## Sc₄In₃N₇ (R3)
PBEsol results
ΔE_f: -1.1 eV atom⁻¹

## Y₂Pt₃CuGa₄ (P-4m2), neutral Cu_Pt (5-fold site), 30-atom cell, from the pure elements
PBEsol results
remark: doubtful: it relaxed to a cell whose proportions differ from the given one's by over 8%
defect formation enthalpy ΔH_f: 1.3 eV